According to PBEsol, an ordered Cd₀.₇₅Hg₀.₂₅S₀.₇₅Se₀.₂₅(010) slab (space group Cm) (4.2 Å thick layer) has an EA of 3.89 eV.
According to PBEsol, an Y₂SSe₂(010) slab (space group Immm) (8.4 Å thick layer) has an EA of 4.08 eV.
At the PBEsol level, a CoGeTe(001) slab (space group Pbca) (11.0 Å thick layer) shows an EA of 4.75 eV.
According to PBEsol, a neutral Mn-on-Ge antisite defect (MnGe) in a sheet of Mn₂GeI₆ (36-atom supercell) (remark: not the ground state) has an EA of 4.19 eV.
According to optB88-vdW, a 2D sheet of PtHf₂S₃Se₃ (space group Cm) (1-layer slab) has an EA of 4.89 eV.
According to PBEsol, a BiAgBaS₃(100) slab (space group P2₁/m) (8.2 Å thick layer) has an EA of 4.70 eV.
At the HSE06 level, an orthorhombic inverse perovskite Sr₃SiO(100) slab (10.6 Å thick layer) shows an EA of 1.53 eV.
According to PBEsol+D3(BJ), a (010) slab of caesium selenide (Cs₂Se) (space group Fdd2) (4.8 Å thick layer) has an EA of 1.15 eV.
According to HSE03, the (010) surface of MgCuInTe3 (space group Cm) (8.9 Å film) has an EA of 3.57 eV.
According to HSE06, a (110) film of BaInTaO5 (about 11 Å thick (on the ordered crystal's own axes), with Ra for the outermost Ba) has an EA of 1.98 eV.
According to HSEsol, a (001) slab of silver antimony sulfide (AgSbS₂) (space group P2/c) (16.2 Å thick layer) has an EA of 3.97 eV.
According to r2SCAN, the (001) surface of Sr4CaO5 (space group I4/m) (5.1 Å film) has an EA of 0.93 eV.
At the r2SCAN level, an AgNa₂PO₄(100) slab (space group I-42m) (4.8 Å thick layer) shows an EA of 2.15 eV.
At the HSE06 level, the (110) surface of Sr5N2S2 (space group C2/m) (13.4 Å film) shows an EA of 2.09 eV.
According to PBEsol, a Hg₂CdSe₂Te(110) slab (space group Cmc2₁) (13.2 Å thick layer) has an EA of 4.64 eV.
According to r2SCAN, an Ag₂MgSiS₄(100) slab (space group I-42m) (11.0 Å thick layer) has an EA of 4.52 eV.
At the HISS level, a VRb₂Se₅(001) slab (space group C2) (4.9 Å thick layer) (remark: not the ground state; doubtful: this k-mesh is coarse for a metal) shows an EA of 2.35 eV.
According to r2SCAN, a GaInNAs(11-20) slab (space group R3m) (7.4 Å thick layer) has an EA of 4.49 eV.
According to HSE06, a LaBaNO(100) slab (space group Pca2₁) (3.7 Å thick layer) has an EA of 1.07 eV.
At the rev-vdW-DF2 level, a 2D sheet of ordered WS₁.₅Te₀.₅ (space group P2/m) (2 layers thick) shows an EA of 4.43 eV.
At the LDA level, a (100) slab of TaMg₂N₃ (~10 Å thick ({11-20} of the parent hexagonal lattice), outermost Mg replaced by Ca) shows an EA of 1.39 eV.
According to LDA, a (11-20) slab of HgGeS (≈9 Å thick, Ge → Si substitution at the outermost Ge sites) has an EA of 4.83 eV.
At the BEEF-vdW level, an ordered Cd₀.₂Hg₀.₂Zn₀.₆Te(11-20) slab (space group R3m) (8.8 Å thick layer) shows an EA of 4.09 eV.
At the r2SCAN+D3(BJ)-ATM level, a ScRbS₂(11-20) slab (space group R-3m) (9.5 Å thick layer) shows an EA of 2.43 eV.